rhombohedral Ga2O3 (01-12) with a t-ZrO2 (001) overlayer by r²SCAN+rVV10 -> work of separation per unit area 2.38 J m-2, shortest interatomic distance across the interface 1.91 Å, interface dipole (ID) 0.139 eV
AlGaSb2 (001) contacted by V by r²SCAN with HSE06 band edges (remark: this method failed a lab check: a barrier's change between two contacts on one III–V crystal; this method failed a lab check: a barrier's change between two nitrides or other such compounds on Si or Ge) -> Schottky barrier Φ_n 0.514 eV, Schottky barrier Φ_p 0.334 eV
F-43m NiMnSb(110) on I4/m XeIF7(112) by r²SCAN+rVV10 with HSE06 band edges (remark: this method failed a lab check: a barrier's change between two metals on one substrate) -> Schottky barrier Φ_n 1.78 eV, Schottky barrier Φ_p 2.92 eV
CaGa4O7 (110) with a Hf5Te4 (110) overlayer by r²SCAN+rVV10 -> shortest interatomic distance across the interface 1.97 Å, interface dipole (ID) -0.179 eV
Cu2GeSe3 (010) with an YScO3 (001) overlayer, fit 2 by r²SCAN+rVV10 -> work of separation per unit area 1.26 J m-2, shortest interatomic distance across the interface 1.83 Å, interface dipole (ID) -0.970 eV
Tb (0001)/AlN (0001)A interface by r²SCAN+rVV10 with HSE06 band edges (remark: this method failed a lab check: a barrier's change between two metals on one substrate; 4f levels left out) -> Schottky barrier Φ_n 2.92 eV, Schottky barrier Φ_p 2.72 eV
AlAs (110) with a Hf (10-11) overlayer by r²SCAN+rVV10 (remark: this method failed a lab check: work of separation) -> work of separation per unit area 2.50 J m-2
Mg0.125Cd0.125Zn0.75O/Mg0.1875Cd0.125Zn0.6875O, coherently strained to (10−10)-oriented ZnO by HSE06 with spin–orbit coupling -> conduction band discontinuity ΔE_c (positive if higher in the second layer) 0.0232 eV, theoretical energy gap of the first layer 2.42 eV, theoretical energy gap of the second layer 2.53 eV